Calculated properties

r2SCAN gives monoclinic CaMgCoSnS4 (Pm, monoclinic) a ΔH$_f$ of -1.24 eV per atom.
r2SCAN+rVV10 predicts that NaCdBi (P6$_3$mc) has a ΔH$_f$ of -0.33 eV per atom.
r2SCAN+rVV10 predicts that silicon monosulfide (C2/c) has a ΔH$_f$ of -0.44 eV per atom.
r2SCAN predicts that Zr$_4$MnRh$_3$ (Im-3m) has a ΔH$_f$ of -0.59 eV per atom.
r2SCAN+U+rVV10 predicts that molybdenum tribromide (R-3c) has a ΔH$_f$ of -0.80 eV per atom. Measurements on MoBr3 (phase not stated) find a formation enthalpy of -284 kJ/mol (298 K).
r2SCAN predicts that Ba3MgTe4 (P-421c) has a ΔH$_f$ of -1.74 eV per atom.
r2SCAN+rVV10 gives Sn2Nb2O5 (P-1) a ΔH$_f$ of -2.21 eV per atom.
HSE06 predicts that W2Si2O7 (C2/m) has a ΔH$_f$ of -2.06 eV per atom.